Computed values

Task: estimate the r2SCAN with semicore states result for an O atom (bonded to 1 In, 1 Ga and 2 Zn at 1.87 to 2.15 Å) in amorphous InGaZnO₄ (a-InGaZnO₄) (quenched structure 3, no defects) (remark: such values missed their lab check; a learned potential made the glass).
Answer: NQCC C_Q for ¹⁷O -1.56 MHz